Compound  Case  Theory  Remark  Result
P-doped amorphous SiO2 (PSG) with eight Si atoms for every P atom (simulation cell Si₃₂P₄O₇₄)  reaction P-O + HCl → P-Cl + H-O of one molecule with one P-O bond, at one 1.57 Å bond picked as typical, with the attacked P bonded to 4 O, and the leaving O to 1 P and 1 Si at an angle of 122° to the bond, in the product  r2SCAN+rVV10  the glass is a bond-switching model; other bonds change too  d(P–O) between the attacked and leaving atoms 2.60 Å; P–Cl_mol distance at the attacked P 1.99 Å; distance between the attacking molecule's chlorine and the transferring hydrogen 3.49 Å; O(leaving)–H(transferred) distance 0.96 Å
BPSG oxide with atomic ratios B/Si = 3/14 and P/Si = 2/14 (simulation cell Si₂₈B₆P₄O₇₅)  reaction P-O + NH3 → P-NH2 + H-O of one molecule with one P-O bond, at one 1.56 Å bond picked as typical, with the attacked P bonded to 4 O, and the leaving O to 1 P and 1 Si at an angle of 151° to the bond, in the product  r2SCAN+rVV10  the glass is a bond-switching model  d(P–O) between the attacked and leaving atoms 3.20 Å; P–N_mol distance at the attacked P 1.62 Å; distance between the attacking molecule's nitrogen and the transferring hydrogen 2.65 Å; O(leaving)–H(transferred) distance 0.99 Å